Calculated properties

| formula | symmetry | system | method | result |
|---|---|---|---|---|
| CdIr2Se4 | Fd-3m | - | r2SCAN | density 8.75 g cm⁻³; cohesive energy 4.11 eV/atom |
| KNa4Ca4(AsO4)4F | I4/m, #87 | - | r2SCAN | total magnetic moment per atom 0.00 Bohr magnetons per atom |
| RbCuSe | P6_3/mmc, #194 | (11-20)-oriented surface | r²SCAN+rVV10 | γ_surf 0.42 J m-2 |
| Na2Li2SrBi2 | R-3m, #166 | - | r²SCAN+rVV10 | modulus of elasticity in shear 22 GPa; elastic modulus 51 GPa |